Calculated properties

harmonic free energies on rev-vdW-DF2 gives atomic hydrogen adsorbed as a layer on Ir(100) (surface cell area 1.19 nm²) (remark: rough, and ignores reactions) an equilibrium surface density of the adlayer, 200 °C, 10 Pa H2 of 13.4 per nm², an equilibrium surface density of the adlayer, 300 °C, 10 Pa H2 of 13.4 per nm² and an equilibrium surface density of the adlayer, 400 °C, 10 Pa H2 of 0.0 per nm².